Simulation summary

r²SCAN predicts that LiAgS [F$\bar{4}$3m, no. 216] (remark: doubtful: the cell is unstable against strain in DFT) has an elastic constant C11 of 49.89 GPa, an elastic constant C12 of 64.06 GPa and an elastic constant C44 of -5.63 GPa.
HSE06 gives Ga$_{3}$PAs$_{2}$ [I4/mmm, no. 139] a calculated band gap of 0.0 eV.